According to DFT-r2SCAN, Be8 Mg7 Mo1 P32 Si16 in I-4, tetragonal has a bulk modulus B_0 of 89 GPa.